Simulation summary

Crystal, Space group, System, Theory, Remark, Electron affinity [eV]
ScGeBiTe4, #160, "2D form, 1-layer-thick film", HSEsol, doubtful, 4.88
AlInPSb(11-20) surface, #160, 6.4 Å thick film, r²SCAN+D3(BJ), -, 4.64